Simulation summary

ZB gallium arsenide, Zr_Ga, charge 0, spin 1/2, about D2 symmetry, nucleus: As with 4 Ga at 2.44 to 2.45 Å, 6.22 Å from the atom with the most spin, mean of 4 alike by r2SCAN on HSE06 geometries (remark: another electronic state than HSE06's; the isotropic part lacks core polarization; in a test radical the isotropic part was over 25% off the all-electron value) => ⁷⁵As isotropic hyperfine coupling constant a_iso 12.2 MHz, axial component T of the As-75 hyperfine tensor (A∥ = a_iso + 2T) 1.22 MHz